Computed values

With r²SCAN, we obtain for Y6As2PS3 (C2/m) a free-carrier plasma energy without interband screening of 4.61 eV, a minimum Drude plasma frequency over polarization directions of 4.33 eV, an energy of the lowest plasmon mode of 1.79 eV, an optical transparency window width ΔE above the plasmon of 0.33 eV, a solar-weighted absorptance of an optically thick sample of 48 % and a visible light transmittance of a 10 nm film of 79 %.

Calculations on K3SiS3 (C2/m) with r2SCAN+rVV10 yield a closest Si–S contact distance of 2.14 Å and a closest K–S contact distance of 3.13 Å.

With r2SCAN+rVV10, we obtain for Tl2CuI3 (Pnnm, no. 58) an EFG V_zz (Tl) of 2.76 ×10²¹ V/m², an electric field gradient asymmetry η at the thallium nucleus of 0.75, an EFG V_zz (Cu) of -1.98 ×10²¹ V/m², an electric field gradient asymmetry η at the copper nucleus of 0.45, a Cu NQCC (absolute value) of 10.5 MHz and a highest zero-field quadrupole resonance frequency of the Cu nuclei of 5.45 MHz.

With r²SCAN, we obtain for ScHf5Fe6 (Immm, no. 71) a spectral reflectance R(λ) at 450 nm of 51 %, a spectral reflectance R(λ) at 550 nm of 48 %, a spectral reflectance R(λ) at 633 nm of 55 % and a spectral reflectance R(λ) at 650 nm of 55 %.